First-principles data

Compound & System & Theory & Remark & Result \\
\hline
Ni at the Σ9 (221)[1$\bar{1}$0] symmetric tilt boundary in face-centred cubic Cu & on Cu sites, solute coverage 2.61 atoms/nm² & PBEsol + Landauer transport & the same calculation in r2SCAN missed its lab check on pure metals' clean boundaries; the solute hardly binds there; the solute's site lies off the boundary plane; may not be converged & specific resistance added to the clean boundary's 0.047 fΩ m²; specific resistance 0.293 fΩ m²; mean electron reflection probability 25.1 %; Landauer conductance per area 0.8541 ×10¹⁵ S/m² \\
C_i at the bcc Mo Σ33 ($\bar{2}$ $\bar{1}$3 5)/($\bar{3}$ $\bar{3}$ 2) asymmetric boundary (33.6°) & number 24 of 76 candidate sites, most stable first, ranked by a machine-learned force field, solute areal density 0.72 nm⁻² & PBEsol + Landauer transport & the same calculation in r2SCAN missed its lab check on pure metals' clean boundaries & specific resistance added to the clean boundary's 0.062 fΩ m²; specific resistance 0.875 fΩ m²; mean electron reflection probability (incident from the (-2 -13 5) grain) 52.7 %; mean electron reflection probability (incident from the (-3 -3 2) grain) 51.9 %; Landauer conductance per area 0.5982 ×10¹⁵ S/m² \\
W impurity at the hcp Ru (10$\bar{1}$2)[1$\bar{2}$10] symmetric tilt GB & on Ru sites, solute coverage 2.92 atoms/nm² & LAK + Landauer transport & the same calculation in r2SCAN missed its lab check on pure metals' clean boundaries; may not be converged & specific resistance added to the clean boundary's 0 fΩ m²; specific resistance 0.550 fΩ m²; mean electron reflection probability 49.0 %; Landauer conductance per area 0.8909 ×10¹⁵ S/m² \\
Ni substituting for Ru at the Σ3 (112)[1-10] symmetric tilt grain boundary in CsCl-type RuAl & 1.15 solute atoms per nm² & PBEsol + Landauer transport & the same calculation in r2SCAN missed its lab check on pure metals' clean boundaries; the solute hardly binds there; the solute's site lies off the boundary plane; may not be converged & specific resistance added to the clean boundary's 0.073 fΩ m²; specific resistance 0.695 fΩ m²; mean electron reflection probability 48.7 %; Landauer conductance per area 0.7008 ×10¹⁵ S/m² \\
H-decorated Σ3(112)/[1$\bar{1}$0] STGB in fcc-Rh & interstitial, 2.83 solute atoms/nm² & LAK + Landauer transport & the same calculation in r2SCAN missed its lab check on pure metals' clean boundaries; may not be converged & specific resistance added to the clean boundary's 0 fΩ m²; specific resistance 0.347 fΩ m²; mean electron reflection probability 44.7 %; Landauer conductance per area 1.287 ×10¹⁵ S/m² \\